Compound & Space group & Theory & Result \\
\hline
Pt$_2$VSi & P2$_1$/m & PET-OMat-S (machine-learned potential) & Hill shear modulus 41.63 GPa; modulus of elasticity (Hill average) 113.6 GPa \\
Co$_3$Ni$_5$Ge$_2$Si$_2$ & P3m1 & DFT-PBEsol & electronic density of states near the Fermi level (within about 0.4 eV) 0.685 states/eV per atom \\
ordered Hf$_{0.25}$Ti$_{0.75}$O$_2$ & R$\bar{3}$m & MACE-MPA-0 (machine-learned potential) & ΔH$_f$ -3.11 eV atom⁻¹ \\
Sn$_2$S$_2$SeTe & P3m1 & PBE+D3(BJ) & bulk modulus K 35 GPa \\